ωB97X-D3(BJ) gives gaseous BrF4⁻ (singlet, anion of: bromine tetrafluoride) a q_Hirshfeld(Br) of 0.42 e and a Hirshfeld charge per F atom of -0.35 e.